Computed values

silanol-terminated SiO2 (α-cristobalite, (101) face) with 4.9 single ≡Si–OH sites per nm², Zr atom (in C4H13N2Zr; bonded to H and 2 N, and to 2 O of the surface) of the adsorbed product of the step O-Zr(NMe2)3* → O-ZrH(NMe2)2* + MeN=CH2 (earlier: Zr(NMe2)4 binds at O-H and loses NMe2 as HNMe2), adsorbed at an areal density of 0.61/nm² | r2SCAN ΔSCF on r2SCAN+rVV10 geometries (remark: its lab check passed, but had no case like this; its calibration, in a metal, may not carry over; the product may have lower forms; less sure for a transition metal in a compound) | Zr 3d5/2 binding energy (referenced to the vacuum level of the adsorbate-free surface, calibrated to one measured line) 186.14 eV
Ru(0001), with a full layer of H in fcc hollows, Zr atom (bonded to 4 N, and to 3 Ru of the surface) of intact adsorbed Zr(NMe2)4, coverage 0.99 per nm² | PBEsol ΔSCF on r2SCAN+rVV10 geometries (remark: its lab check passed, but had no case like this; partly dissociated, with a bond stretched by over 18%; its calibration, in a metal, may not carry over; a bond of the surface opens; less sure for a transition metal in a compound) | Zr 3d5/2 core-level binding energy relative to E_F (calibrated against one experimental peak) 180.06 eV
(-111)-oriented monoclinic ZrO2 after surface hydroxylation (4.5 × 10¹⁴ OH/cm² in bridging sites), surface Zr atom (bonded to 7 O, and to Cl of the adsorbate; 1.1 Å below the adsorbate-free surface's top heavy atom) beside reacted Si(nPr)Cl3 (split into C3H7Cl2Si (on O and Zr) and Cl (on Zr)), adsorbed at an areal density of 0.75/nm² | HSE06 ΔSCF on r2SCAN+rVV10 geometries (remark: its lab check passed, but had no case like this; its calibration, in a metal, may not carry over; other products may be lower; less sure for a transition metal in a compound) | Zr 3d5/2 binding energy (referenced to the vacuum level of the adsorbate-free surface, calibrated to one measured line) 186.44 eV
clean ZrN(100), surface Zr atom (bonded to 5 N; 0.1 Å below the surface's top heavy atom; one of 13 alike) | PBEsol ΔSCF on r2SCAN+rVV10 geometries (remark: its lab check passed, but had no case like this; its calibration, in a metal, may not carry over) | Zr 3d5/2 core-level binding energy relative to E_F (calibrated against one experimental peak) 179.75 eV
hydrogen-passivated Si0.5Ge0.5(100)-2×1 surface (one H on each dimer atom), Zr atom (bonded to 4 Cl and H) of intact adsorbed ZrCl4, adsorbed at an areal density of 0.82/nm² | r2SCAN ΔSCF on r2SCAN+rVV10 geometries (remark: its lab check passed, but had no case like this; one random arrangement of the alloy; its calibration, in a metal, may not carry over; less sure, as electrons probably drifted into a level that the hole pulls down; less sure for a transition metal in a compound) | Zr 3d5/2 binding energy (referenced to the vacuum level of the adsorbate-free surface, calibrated to one measured line) 187.34 eV
hydroxylated α-Al2O3(0001) (15.3 bridging OH/nm²), Zr atom (bonded to 4 F, and to 3 O of the surface) of intact adsorbed ZrF4, adsorbed at an areal density of 0.73/nm² | PBEsol ΔSCF on r2SCAN+rVV10 geometries (remark: its lab check passed, but had no case like this; its calibration, in a metal, may not carry over; less sure for a transition metal in a compound) | Zr 3d5/2 binding energy (referenced to the vacuum level of the adsorbate-free surface, calibrated to one measured line) 186.10 eV
dimerized Si(100) (2×1) with a monolayer of F, one on each dimer atom, Zr atom (in Cl3Zr; bonded to 3 Cl, and to 3 F of the surface) of reacted ZrCl4 (split into Cl3FZr (with F from the slab, on F) and Cl (on Si)), adsorbed at an areal density of 0.85/nm² | HSE06 ΔSCF on r2SCAN+rVV10 geometries (remark: its lab check passed, but had no case like this; its calibration, in a metal, may not carry over; other products may be lower; less sure, as electrons probably drifted into a level that the hole pulls down; less sure for a transition metal in a compound) | Zr 3d5/2 binding energy (referenced to the vacuum level of the adsorbate-free surface, calibrated to one measured line) 188.52 eV
bare Ir(111), Zr atom (bonded to 4 Cl, and to 2 Ir of the surface) of intact adsorbed ZrCl4, coverage 0.98 per nm² | RPBE ΔSCF on r2SCAN+rVV10 geometries (remark: its lab check passed, but had no case like this; its calibration, in a metal, may not carry over; less sure for a transition metal in a compound) | Zr 3d5/2 core-level binding energy relative to E_F (calibrated against one experimental peak) 180.31 eV
β-Si3N4(0001) with 6.0 NH2 and 6.0 NH per nm², Zr atom (in C9H17N2Zr; bonded to 2 N and 5 C, and to N of the surface) of the adsorbed product of the step N-H* + ZrCp(NMe2)3 → N-Zr(C5H5)(NMe2)2* + HNMe2, coverage 0.67 per nm² | r2SCAN ΔSCF on r2SCAN+rVV10 geometries (remark: its lab check passed, but had no case like this; its calibration, in a metal, may not carry over; the product may have lower forms; less sure for a transition metal in a compound) | Zr 3d5/2 binding energy (referenced to the vacuum level of the adsorbate-free surface, calibrated to one measured line) 184.66 eV
gaseous zirconium tetraiodide (ZrI4), Zr atom (bonded to 4 I), molecule in vacuo | r2SCAN ΔSCF on r2SCAN+rVV10 geometries (remark: its lab check passed, but lacked some of these elements; its calibration, in a metal, may not carry over; less sure for a transition metal in a compound) | vacuum-referenced Zr 3d5/2 core-level binding energy calibrated against one experimental peak 188.07 eV
gaseous tetrakis(dimethylamido)zirconium (Zr(NMe2)4), Zr atom (bonded to 4 N), molecule in vacuo | PBEsol ΔSCF on r2SCAN+rVV10 geometries (remark: its lab check passed, but lacked some of these elements; its calibration, in a metal, may not carry over; less sure for a transition metal in a compound) | vacuum-referenced Zr 3d5/2 core-level binding energy calibrated against one experimental peak 184.93 eV
bare MgO(100), Zr atom (bonded to 3 N and 5 C, and to O of the surface) of intact adsorbed ZrCp(NMe2)3, coverage 0.71 per nm² | r2SCAN ΔSCF on r2SCAN+rVV10 geometries (remark: its lab check passed, but had no case like this; its calibration, in a metal, may not carry over; a bond of the surface opens; less sure for a transition metal in a compound) | Zr 3d5/2 binding energy (referenced to the vacuum level of the adsorbate-free surface, calibrated to one measured line) 185.60 eV
hydroxylated hexagonal La2O3(0001) with a surface OH concentration of 10.0 × 10¹⁴ cm⁻², Zr atom (in C9H17N2Zr; bonded to 2 N and 5 C, and to 2 O of the surface) of the adsorbed product of the step O-H* + ZrCp(NMe2)3 → O-Zr(C5H5)(NMe2)2* + HNMe2, adsorbed at an areal density of 0.83/nm² | PBEsol ΔSCF on r2SCAN+rVV10 geometries (remark: its lab check passed, but had no case like this; one of several forms of this termination; the surface is metastable, as it has a lower form; its calibration, in a metal, may not carry over; the product may have lower forms; a little less sure, as it converged slowly; less sure for a transition metal in a compound) | Zr 3d5/2 binding energy (referenced to the vacuum level of the adsorbate-free surface, calibrated to one measured line) 184.17 eV
clean CoSi2(111) surface with Si–Co–Si trilayer termination, Zr atom (bonded to 4 Cl, and to Co and 2 Si of the surface) of intact adsorbed ZrCl4, adsorbed at an areal density of 0.91/nm² | RPBE ΔSCF on r2SCAN+rVV10 geometries (remark: its lab check passed, but had no case like this; its calibration, in a metal, may not carry over; at best metastable, as a reacted form is lower; less sure for a transition metal in a compound) | Zr 3d5/2 core-level binding energy relative to E_F (calibrated against one experimental peak) 180.58 eV
uncovered (111) face of aluminum, Zr atom (bonded to 4 Cl, and to 4 Al of the surface) of intact adsorbed ZrCl4, adsorbed at an areal density of 0.91/nm² | PBEsol ΔSCF on r2SCAN+rVV10 geometries (remark: its lab check passed, but had no case like this; its calibration, in a metal, may not carry over; less sure for a transition metal in a compound) | Zr 3d5/2 core-level binding energy relative to E_F (calibrated against one experimental peak) 180.18 eV
OH-covered 4H-SiC (0001) face (one OH per topmost silicon atom), Zr atom (in C8H26N4Zr; bonded to 4 N, and to 3 O of the surface) of reacted Zr(NMe2)4 (turned into C8H26N4Zr (with H2 from the slab, on O)), adsorbed at an areal density of 1.02/nm² | r2SCAN ΔSCF on r2SCAN+rVV10 geometries (remark: its lab check passed, but had no case like this; an idealized termination; its calibration, in a metal, may not carry over; other products may be lower; less sure for a transition metal in a compound) | Zr 3d5/2 binding energy (referenced to the vacuum level of the adsorbate-free surface, calibrated to one measured line) 186.13 eV